DFT results

Q: What does BEEF-vdW give for CrRh2Te4 [C2/m, No. 12] (-2% biaxial strain in the (100) plane)?
A: The total magnetic moment per atom is 0.4 μB/atom.

Q: What does MACE-MPA-0 (machine-learned potential) give for Mn2FeGe [P4/mmm, No. 123]?
A: The minimum optical phonon frequency ω_min at the Γ point (imaginary modes negative) is 127.8 cm⁻¹.

Q: What does MACE-MPA-0 (machine-learned potential) give for GdTiO3 [P63/mmc, No. 194]?
A: The minimum optical phonon frequency ω_min at the Γ point (imaginary modes negative) is 65.77 cm⁻¹.

Q: What does TM give for In3AlNAs3 [P3m1] (+2.4% biaxial strain in the (0001) plane)?
A: The calculated band-gap energy is 0.0 eV.